Calculated properties

Within rev-vdW-DF2//r²SCAN+rVV10, the reaction Ir(MeCp)(chd) → C12H14Ir* + H* (by C-H scission; Ir(MeCp)(chd) = (1,3-cyclohexadiene)(methylcyclopentadienyl)iridium) on bare Ru(0001) (1.01 nm² cell) (remark: not checked against measurements) is found to have an adsorbed-product state energy with respect to the isolated reactants (with annealing of the surface) of -3.39 eV.
Within transition-state theory on rev-vdW-DF2//r²SCAN+rVV10, tetrakis(tert-butoxo)hafnium adsorbed on chlorinated monoclinic HfO2(-111) surface with 2.3 terminal and 6.9 bridging Cl atoms per nm² (A = 1.31 nm², P = 10 Pa) (remark: not checked against measurements; includes the strain of a crowded layer) is found to have a common logarithm of the fraction of sites occupied by the intact molecule at equilibrium at 250 °C, disregarding reactions of -7.7.
The reaction O-[C3H9Si]* + Si(OH)(OtBu)3 → O-Si(OtBu)3* + [C3H9Si]OH (Si(OH)(OtBu)3 = tris(tert-butoxy)(hydroxy)silane) at a full inhibitor layer of (dimethylamino)trimethylsilane (bound by SiMe3(NMe2) + H* → SiC3H9* + C2H7N; 0.7 per nm²) on methylated amorphous SiO2 (a model of SiOCH), with 2.8 Si-CH3 and 1.4 OH per nm² (1.45 nm² cell) was studied in ωB97M-V//r²SCAN+rVV10 (remark: not checked against measurements; one patch of a glass that a learned potential made; the slab may have a lower form), where its reaction energy from the separated reactants to the adsorbed products equals -0.95 eV and its reaction energy from the separated reactants to the separated products equals -0.36 eV.
The reaction HfCl4 → HfCl3* + Cl* at a full inhibitor layer of 1,3-diisopropylimidazol-2-ylidene (bound by IiPr → IiPr*; 1.3 per nm²), less one molecule per cell, on clean copper (111) surface (A = 1.48 nm², P = 10 Pa) was studied in transition-state theory on rev-vdW-DF2//r²SCAN+rVV10 (remark: not checked against measurements; with estimated vibrations), where its activation energy for reaction out of the adsorbed state from the Arrhenius equation at 250 °C equals 0.23 eV, its lg(k/s⁻¹) for the reaction starting from the adsorbed state, 250 °C equals 10.9, its log10 of the back-reaction rate constant in s⁻¹ at 250 °C equals 11.4 and its log10 of the site-normalized forward reaction rate in s⁻¹ at 250 °C, treating the reaction as irreversible equals 4.1.
Within transition-state theory on rev-vdW-DF2//r²SCAN+rVV10, tricarbonyl(cycloheptatriene)molybdenum adsorbed on a full inhibitor layer of butylphosphonic acid (bound by BuPO3H2 → PC4H10O3* + ½ H2; 5.4 per nm²) on bare W(110) (1.48 nm² cell) (remark: not checked against measurements; with estimated vibrations) is found to have a lg(k_des/s⁻¹), molecular desorption, T = 150 °C of 12.7.
The reaction Ru(tmm)(CO)3 → Ru(tmm)(CO)2* + CO (Ru(tmm)(CO)3 = tricarbonyl(trimethylenemethane)ruthenium) at a full inhibitor layer of phenol (bound by phenol → C6H5O* + H*; 1.7 per nm²), less one molecule per cell, on a-Si3N4 with an areal density of 4.3 per nm² for NH2 and 4.3 per nm² for NH (A = 1.16 nm², P = 10 Pa) was studied in transition-state theory on optB88-vdW//r²SCAN+rVV10 (remark: not checked against measurements; its edge-sharing tetrahedra may be unusually reactive; one patch of a glass that a learned potential made; the slab has a lower form; with estimated vibrations), where its Ea,des of the gaseous product at 250 °C (Arrhenius) equals 0.21 eV and its lg(k_des/s⁻¹) for gaseous product desorption, T = 250 °C equals 12.2.
Within r²SCAN+rVV10, tricarbonyl(trimethylenemethane)ruthenium adsorbed on a full inhibitor layer of butylsilane (bound by SiH3(nBu) → SiC4H11* + ½ H2; 5.6 per nm²) on pristine TiN(100) (1.78 nm² supercell) (remark: its electronic state is in doubt) is found to have a shortest oxygen–hydrogen distance, from the molecule to an inhibitor of 2.54 Å, a z-position of the precursor Ru relative to the top heavy atom of the undisturbed layer of 3.9 Å and a Bader charge of the adsorbate of -0.02 e.
Within optB88-vdW//r²SCAN+rVV10, MoCl5 adsorbed on a full inhibitor layer of butylphosphonic acid (bound by BuPO3H2 → PC4H10O3* + ½ H2; 4.8 per nm²) on clean platinum (111) surface (1.67 nm² supercell) (remark: not checked against measurements) is found to have an energy change on adsorption of the intact molecule (negative if bound) of -1.06 eV.
Within transition-state theory on r²SCAN+rVV10, the reaction C3H9Si* → CH3* + C2H6Si* at a full inhibitor layer of chlorotrimethylsilane (bound by SiMe3Cl → SiC3H9* + Cl*; 2.0 per nm²) on clean molybdenum (110) surface (1.54 nm² supercell) (remark: this method missed its lab check on layers' densities and losses; faster ways of decomposing weren't searched; the product can fall back, so it assumes a further step that takes 1 s; the products may lie far above their lowest places; with estimated vibrations) is found to have a lg(r_net / s⁻¹) per site, competing pathways excluded, T = 150 °C of -0.7, a lg(r_net / s⁻¹) per site, competing pathways excluded, T = 250 °C of -0.7, a lg(r_net / s⁻¹) per site, competing pathways excluded, T = 350 °C of -0.6 and a lg(r_net / s⁻¹) per site, competing pathways excluded, T = 450 °C of -0.6.
The reaction Ge-H* + HfCl4 → Ge-Cl* + HfHCl3 on H-capped germanium (100)-(2×1) surface, one H on each atom of the dimers (A = 1.28 nm², P = 10 Pa) was studied in transition-state theory on optB88-vdW//r²SCAN+rVV10 (remark: r2SCAN+rVV10 missed its lab check on sticking probabilities), where its lg(r_net / s⁻¹) per site, competing pathways excluded, T = 150 °C equals -8.9, its lg(r_net / s⁻¹) per site, competing pathways excluded, T = 250 °C equals -6.3, its lg(r_net / s⁻¹) per site, competing pathways excluded, T = 350 °C equals -4.8 and its lg(r_net / s⁻¹) per site, competing pathways excluded, T = 450 °C equals -4.0.